{"formula": "rhombohedral AlGaIn2S6", "sg": "#146", "xc": "GGA-PBE", "directionally averaged hole effective mass (harmonic mean) [m₀]": 0.662}
{"formula": "GeSi7", "sg": "P-4m2", "xc": "r²SCAN", "directionally averaged hole effective mass (harmonic mean) [m₀]": 0.207}
{"formula": "cubic dimagnesium plumbide", "sg": "#225", "case": "at 4 GPa", "xc": "mBJ", "remark": "doubtful: the gap is so narrow that the bands may be inverted", "directionally averaged hole effective mass (harmonic mean) [m₀]": 0.127, "measured": "Mg2Pb (Fm-3m) at ambient pressure: hole mass 0.35 m_e"}
{"formula": "orthorhombic tantalum(V) oxide", "sg": "#59", "case": "+2.25% biaxial strain in the (001) plane, other dimensions held", "xc": "vdW-DF", "directionally averaged hole effective mass (harmonic mean) [m₀]": 2.294}